Computed values

Compound, Case, Method, Remark, Thermochemical threshold energy at 0 K [eV]
gas-phase dissociative electron attachment e⁻ + Hf(vinyl)4 → Hf(vinyl)3⁻ + C2H3, -, ωB97M-V//ωB97X-D3(BJ), not checked against measurements, 3.48
the gas-phase dissociative ionization e⁻ + RuCl2(OH) → RuCl2⁺ + OH + 2 e⁻, -, B2GP-PLYP-D3(BJ)//ωB97X-D3(BJ), not checked against measurements; a ground state's spin is unsure, 12.11
the gas-phase dissociative ionization e⁻ + Y(SiH3)Cl2 → Y(SiH3)Cl + Cl⁺ + 2 e⁻, -, ωB97M-V//ωB97X-D3(BJ), not checked against measurements, 18.41
gas-phase dissociative ionization e⁻ + NHtBu → tBu + NH⁺ + 2 e⁻, parent molecule: tert-butylaminyl radical, PBE0-D3(BJ)//ωB97X-D3(BJ), not checked against measurements; a ground state's spin is unsure, 16.90